With r2SCAN, we obtain for Ti<sub>3</sub>Pt<sub>3</sub>ZnSb<sub>2</sub> in Cc an atomic volume of 19.1 A^3/atom.
With PBEsol, we obtain for LiZnF3 in Pnma an atomic volume of 10.3 A^3/atom.
Calculations on CsCu<sub>4</sub>Se<sub>4</sub> in I4/m with r2SCAN yield an atomic volume of 22.4 A^3/atom.
Calculations on LiCrO<sub>3</sub>F in P6<sub>3</sub>mc with r2SCAN+rVV10 yield an atomic volume of 11.4 A^3/atom.